crystal, symmetry, functional, remark, energy of mixing from PdCuSi4 and PdCuGe4 in the R-3m structure [meV/atom]
PdCuSiGe3, R3m, PBE, doubtful: the cell and its end members may not have kept one structure, 17.95